- substitutional fluorine impurity (F_O) in an amorphous oxide of In and Zn in the atomic ratio 1:1, site mean: r2SCAN + transition-state theory (remark: a learned potential made the glass; not checked against measurements; a lower hop is often missed; one hop doesn't show how mobile it is) log10 of the F hopping rate in s⁻¹ over the lowest barrier, charge state +1, at 100 °C -10.1, log10 of the F hopping rate in s⁻¹ over the lowest barrier, charge state +1, at 250 °C -3.5, log10 of the F hopping rate in s⁻¹ over the lowest barrier, charge state +1, at 400 °C 0.2
- interstitial molecular O2 in amorphous indium gallium oxide (In:Ga = 1:5), mean over sites next to voids: DD-PBE0 + transition-state theory with r2SCAN prefactors (remark: a learned potential made the glass; not checked against measurements; only 4 of 8 sites gave a value; it may sooner change its charge at most sites; a lower hop is often missed; one hop doesn't show how mobile it is) log10 k for the minimum-barrier hop of O2 to a new site (k in s⁻¹), q = 0, at 100 °C -15.7, log10 k for the minimum-barrier hop of O2 to a new site (k in s⁻¹), q = 0, at 250 °C -7.7, log10 k for the minimum-barrier hop of O2 to a new site (k in s⁻¹), q = 0, at 400 °C -3.2
- an O vacancy holding one H in amorphous In-Mg oxide (In:Mg = 5:1), mean over sites: DD-PBE0 + transition-state theory with r2SCAN prefactors (remark: a learned potential made the glass; not checked against measurements) log10(k/s⁻¹) for the lowest-barrier M–H → hydroxyl conversion at 100 °C, q = +1 -1.1, log10(k/s⁻¹) for the lowest-barrier M–H → hydroxyl conversion at 250 °C, q = +1 2.9, log10(k/s⁻¹) for the lowest-barrier M–H → hydroxyl conversion at 400 °C, q = +1 5.2
- interstitial H in amorphous InGaZnO4 of low density (5.53 g/cm³), mean over sites: r2SCAN + transition-state theory (remark: a learned potential made the glass; not checked against measurements; leaves out hops that are too fast for the theory, which lowers the mean) base-10 logarithm of the transition-state-theory rate (per second) of the lowest-barrier proton migration step to another O, q = +1, 400 °C 7.9
- oxygen interstitial (O_i) in amorphous Ga-Zn oxide with Ga:Zn = 1:1, site mean: r2SCAN + transition-state theory (remark: a learned potential made the glass; not checked against measurements; it may sooner change its charge at most sites; a lower hop is often missed) log10 of the O-O bond-switching rate per second to another O pair over the lowest barrier, charge 0, T = 100 °C 0.0, log10 of the O-O bond-switching rate per second to another O pair over the lowest barrier, charge 0, T = 250 °C 3.7, log10 of the O-O bond-switching rate per second to another O pair over the lowest barrier, charge 0, T = 400 °C 5.8
- F interstitial in amorphous In-Ga-Zn-O (In:Ga:Zn = 10:1:1), site mean: DD-PBE0 + transition-state theory with r2SCAN prefactors (remark: a learned potential made the glass; not checked against measurements; a lower hop is often missed; one hop doesn't show how mobile it is) log10 of the F hopping rate in s⁻¹ over the lowest barrier, charge state -1, at 100 °C -2.7, log10 of the F hopping rate in s⁻¹ over the lowest barrier, charge state -1, at 250 °C 1.8, log10 of the F hopping rate in s⁻¹ over the lowest barrier, charge state -1, at 400 °C 4.3
- H interstitial in amorphous In-Al-Zn-O (In:Al:Zn = 3:1:2), site mean: HSE06 (relaxed in HSE06) + transition-state theory with r2SCAN prefactors (remark: a learned potential made the glass; not checked against measurements; in r2SCAN it would probably ionise first at some sites) lg(k/s⁻¹) for the lowest-barrier H jump from metal to metal at 100 °C in charge state -1 2.9, lg(k/s⁻¹) for the lowest-barrier H jump from metal to metal at 250 °C in charge state -1 5.7, lg(k/s⁻¹) for the lowest-barrier H jump from metal to metal at 400 °C in charge state -1 7.3
- interstitial oxygen in amorphous Ga2O3, site mean: HISS + transition-state theory with r2SCAN prefactors (remark: a learned potential made the glass; not checked against measurements; it may sooner change its charge at most sites; a lower hop is often missed) log10 of the O-O bond-switching rate per second to another O pair over the lowest barrier, charge 0, T = 100 °C -11.0, log10 of the O-O bond-switching rate per second to another O pair over the lowest barrier, charge 0, T = 250 °C -4.1, log10 of the O-O bond-switching rate per second to another O pair over the lowest barrier, charge 0, T = 400 °C -0.2
- O-site F dopant in amorphous InGaZnO (In/Ga/Zn = 3/1/1), site mean: HISS + transition-state theory with r2SCAN prefactors (remark: a learned potential made the glass; not checked against measurements; a lower hop is often missed; one hop doesn't show how mobile it is) log10 of the F hopping rate in s⁻¹ over the lowest barrier, charge state +1, at 100 °C -6.7, log10 of the F hopping rate in s⁻¹ over the lowest barrier, charge state +1, at 250 °C -1.1, log10 of the F hopping rate in s⁻¹ over the lowest barrier, charge state +1, at 400 °C 2.0
- hydrogen interstitial (H_i) in amorphous In-W oxide with In:W = 5:1, site mean: HSE06 (relaxed in HSE06) + transition-state theory with r2SCAN prefactors (remark: a learned potential made the glass; not checked against measurements; in r2SCAN it would probably ionise first at some sites) log10(k/s⁻¹) for the lowest-barrier M–H → hydroxyl conversion at 100 °C, q = -1 0.6, log10(k/s⁻¹) for the lowest-barrier M–H → hydroxyl conversion at 250 °C, q = -1 4.1, log10(k/s⁻¹) for the lowest-barrier M–H → hydroxyl conversion at 400 °C, q = -1 6.2
- H interstitial in amorphous In-Ga-Zn-O (In:Ga:Zn = 2:1:3), site mean: HSE06 (relaxed in HSE06) + transition-state theory with r2SCAN prefactors (remark: a learned potential made the glass; not checked against measurements; leaves out hops that are too fast for the theory, which lowers the mean) base-10 logarithm of the transition-state-theory rate (per second) of the lowest-barrier proton migration step to another O, q = +1, 250 °C 8.2, base-10 logarithm of the transition-state-theory rate (per second) of the lowest-barrier proton migration step to another O, q = +1, 400 °C 9.3
- V_O containing one H in amorphous In_1Sn_1Zn_1O_x, site mean: DD-PBE0 + transition-state theory with r2SCAN prefactors (remark: a learned potential made the glass; not checked against measurements; in r2SCAN it would probably ionise first at some sites) log10(k/s⁻¹) for the lowest-barrier M–H → hydroxyl conversion at 100 °C, q = +1 -2.0, log10(k/s⁻¹) for the lowest-barrier M–H → hydroxyl conversion at 250 °C, q = +1 2.4, log10(k/s⁻¹) for the lowest-barrier M–H → hydroxyl conversion at 400 °C, q = +1 4.9